{"formula": "orthorhombic RhCo₅", "sg": "Cmmm", "xc": "DFT-r2SCAN", "net spin moment [Bohr magnetons per atom]": 1.75}